Computed values

HSE12s predicts that a molybdenum atom occupying a copper lattice site in cubic copper(I) tetracyanoborate (CuBC4N4) (space group P-43m) (1 out of 4) has a net spin moment of the cell of 1 μB and a largest spin moment on one atom of 0.347 μB.